compound & case & functional & remark & ΔE$_{overall}$ per atom removed [eV] \\
\hline
(100) surface of HfF$_{4}$ with one extra HfF$_{4}$ unit & reaction Hf* + 4 F* + 3 CH3OH(g) → HfF(OCH3)3(g) + 3 HF(g) at the added Hf atom (originally bonded to 6 F), 1.52 nm² surface cell & RPBE//r2SCAN+rVV10 & r2SCAN+rVV10 missed its lab check on which materials etch & 1.35 \\